r²SCAN predicts that substitutional Nb on the Sb site (NbSb) in orthorhombic Cu₃SbS₄ [Pmn2₁, orthorhombic] (1 of 4 replaced) has a substitution energy of -2.8 eV.
rev-vdW-DF2 gives a two-dimensional (2D) nanosheet of orthorhombic CrOCl [Pmmn, orthorhombic] (number of layers: 2) a largest local spin magnetic moment μ_spin of 2.832 Bohr magnetons.
rev-vdW-DF2 gives cubic ScCu₅ [F4̄3m, cubic] a mean density of states in a window of roughly ±0.4 eV centred on E_F of 0.534 states/eV per atom.
HSE gives YMnNiGe2 [I-4m2] a magnetic moment of 0.9 μB per atom.
GGA-PBEsol predicts that rhombohedral BaIr (112̄0) [R3̄m, rhombohedral] (8.7 Å thick) has a work function of 2.5 eV.
HSE gives rhombohedral Ni₃Se₂ [R32, rhombohedral] a mean density of states in a window of roughly ±0.2 eV centred on E_F of 0.329 states/eV per atom.
r²SCAN+D3(BJ) gives substitutional Ir on the Nb site (IrNb) in fergusonite LaNbO₄ (1 of 4 replaced) a net spin magnetisation per cell of 2 Bohr magnetons.
r²SCAN gives substitutional S on the I site (SI) (5-fold site) in monoclinic Ba₄PoI₄ [C2/m, monoclinic] (1 of 12 replaced) a substitution energy of -1.2 eV.
PET-OMat-S (machine-learned potential) gives a neutral Ge-on-Ti antisite defect (GeTi) in monoclinic TiGe₃O₈ [P2/m, monoclinic] (pure-element reservoirs, 48-atom supercell) an energy of formation of 4.4 eV.
HSE12 predicts that the (010) surface of CsRbPdSe2 [Imm2] (15.2 Å film) has an electron affinity of 2.9 eV.
TASK predicts that tetragonal ordered Sr₀.₅Ca₀.₅O [P4/mmm, tetragonal] has a calculated direct band gap of 4.929 eV.
optPBE-vdW predicts that Cr3GaC [Cmcm] has a mean density of states in a window of roughly ±0.4 eV centred on E_F of 1.042 states/eV per atom and a largest local spin magnetic moment μ_spin of 0.001 Bohr magnetons.
r²SCAN+SOC gives CdIn7P4As3Sb [P1] (close pair) (remark: doubtful: it includes the strain energy of another functional's geometry) a defect pairing energy (negative when pairing is favourable) of 0.343 eV.
SevenNet-0 (machine-learned potential) predicts that orthorhombic ordered Mg₀.₅Zn₀.₅S (010) [Pnma, orthorhombic] (7.3 Å thick) (remark: doubtful: the cells may differ in a second way, such as a distortion that only some of them made, so their differences needn't come from the stated change) has a specific surface energy of 0.4 J/m^2.
r²SCAN+rVV10 gives the (100) surface of ZrPt7Si2 [I4/mmm] (4.0 Å film) (remark: doubtful: it includes the strain energy of another functional's geometry) a specific surface energy of 2.4 J/m^2.
GGA-PBEsol predicts that neutral H at an interstitial site (Hᵢ) in trigonal TlMnVBr₆ [P312, trigonal] (27-atom simulation cell) has a mean density of states in a window of roughly ±0.4 eV centred on E_F of 0.425 states/eV per atom, a spin polarisation in the vicinity of the Fermi level of 100 %, a net spin magnetisation per cell of 22 Bohr magnetons and a largest local spin magnetic moment μ_spin of 4.397 Bohr magnetons.
PBEsol+DMFT predicts that substitutional Ti on the Ta site (TiTa) in triclinic CuTa₂O₆ [P1̄, triclinic] (1 of 8 replaced) (remark: not the ground state; doubtful: the cell may not be fully relaxed) has a largest screened d-shell local moment in the paramagnetic phase of 0.728 Bohr magnetons and a largest equal-time local magnetic moment of any d shell of 0.921 Bohr magnetons.
r²SCAN predicts that a neutral In vacancy (5-fold site) in CaPt2In7 [I4/mmm] (30-atom cell) has a mean density of states in a window of roughly ±0.4 eV centred on E_F of 0.386 states/eV per atom.
GGA-PBEsol gives rhombohedral MgMn₂F₆ [R3̄, rhombohedral] a cell volume per atom of 15 Å^3/atom.
GGA-PBEsol gives the neutral Sn vacancy (VSn) in cubic TiMnRhSn [F4̄3m, cubic] (32-atom simulation cell) an average nearest-neighbor outward relaxation at the defect site of -0.120 angstrom and a maximum host-atom displacement of 0.135 angstrom.
HSE gives substitutional Ta on the Y site (TaY) (next to 10 Ga and 3 Ni) in orthorhombic Y₂RuNiGa₄ [Amm2, orthorhombic] (1 of 8 replaced) a mean density of states in a window of roughly ±0.4 eV centred on E_F of 0.456 states/eV per atom.
GGA-PBEsol predicts that the (100) surface of Ni4ZnAl [C2/m] (7.6 Å film) has a mean density of states in a window of roughly ±0.2 eV centred on E_F of 1.146 states/eV per atom.
GGA-PBEsol gives tetragonal BaPdSn₃ (100) [I4mm, tetragonal] (4.9 Å thick) a work function of 3.9 eV.
GGA-PBEsol gives tetragonal Ta₄Pt [I4/m, tetragonal] a mean density of states in a window of roughly ±0.2 eV centred on E_F of 0.737 states/eV per atom, an isotropic shear modulus μ (Hill approximation) of 82.63 GPa, a Hill-averaged Young's modulus of 221.4 GPa, an elastic tensor component C11 of 336.1 GPa, an elastic tensor component C12 of 168.0 GPa and an elastic tensor component C13 of 188.5 GPa.
DFT-LDA predicts that monoclinic TaSn₃Te₅SSe₂ [Pm, monoclinic] has a mean density of states in a window of roughly ±0.4 eV centred on E_F of 0.441 states/eV per atom.
GGA-PBEsol gives orthorhombic Ca₃FeN₃ (001) [Cmcm, orthorhombic] (12.4 Å thick) an avg. NN distance r_NN of 2.010 angstrom, a distance between the top and bottom atomic planes of the slab of 9.935 angstrom and a shortest interatomic contact of 1.739 angstrom.
r²SCAN+D3(BJ) predicts that substitutional Ge on the Sb site (GeSb) (site 2 of 4) in monoclinic In₈PAs₃Sb₄ [Cm, monoclinic] (1 of 12 replaced) (remark: doubtful: it includes the strain energy of another functional's geometry) has a substitution energy of 0.7 eV.
r²SCAN gives substitutional Pb on the Mg site (PbMg) in Heusler MgNi₂In (1 of 8 replaced) a mean density of states in a window of roughly ±0.4 eV centred on E_F of 0.572 states/eV per atom.
HSE gives the (010) surface of Ga2AlB2P5 [Cm] (3.5 Å film) a calculated direct band gap of 2.496 eV.
r²SCAN predicts that Fe2Pt2Ni7 [C2/m] has an E_f of -0.1 eV/atom.
r²SCAN predicts that the (110) surface of GeSi2 [I41/amd] (8.3 Å film, hydrogen-capped) has a calculated direct band gap of 1.716 eV.
GGA-PBEsol predicts that Cr substituting for Mo (next to 6 Mo, 4 Nb and 4 Ti) in Ti2NbMo3 [C2] (1 in 12) has a substitution energy of 0.5 eV.